Simulation summary

formula	symmetry	functional	result
Cu2Pd3O8	C2/m	r2SCAN shifted to the HSE06 gap	refractive index at 589 nm (at 14° from a) 3.11; refractive index at 589 nm (at 25° from c) 3.35; refractive index at 589 nm (along b) 3.48
rhombohedral BSe	R-3m	r2SCAN+rVV10 shifted to the HSE06 gap	refractive index at 589 nm (across c) 2.87; refractive index at 589 nm (along c) 2.36
monoclinic C10H12N2O5	P2_1	r2SCAN+rVV10 shifted to the HSE06 gap	refractive index at 589 nm (at 6° from c) 1.63; refractive index at 589 nm (along b) 1.69; refractive index at 589 nm (nearly perpendicular to the bc plane) 1.78
triclinic AgBi6O20As4	P-1	r2SCAN shifted to the HSE06 gap	refractive index at 589 nm (at 49° from a) 2.23; refractive index at 589 nm (nearly perpendicular to the ab plane) 2.47; refractive index at 589 nm (at 28° from b) 2.51